transition-state theory on r2SCAN+rVV10 run on single adatom of Ru on Cu(111) with one quarter of its top-layer sites taken by Mg (remark: not checked against measurements; functionals disagree on its spin; the added element's arrangement is assumed; the prefactor is assumed, and may be tenfold off) finished: site-exchange rate per path with a top-layer atom, 25 °C = 0.0049 s⁻¹, site-exchange rate per path with a top-layer atom, 100 °C = 4.7 s⁻¹, site-exchange rate per path with a top-layer atom, 250 °C = 12000 s⁻¹, site-exchange rate per path with a top-layer atom, 400 °C = 890000 s⁻¹
harmonic transition-state theory on r2SCAN+rVV10//rev-vdW-DF2 run on dissociation of adsorbed SiCl2CH3 into SiClCH3* and Cl* on Si-terminated TaSi2(10-12) (remark: the same calculation in rev-vdW-DF2 missed its lab check on barriers) finished: log₁₀ of the forward rate constant kf (s⁻¹) at 200 °C = 10.3, log₁₀ of the forward rate constant kf (s⁻¹) at 300 °C = 10.7, log₁₀ of the forward rate constant kf (s⁻¹) at 400 °C = 10.9, log10 of the site-normalized backward rate constant in s⁻¹ at unit coverages, 300 °C = 7.3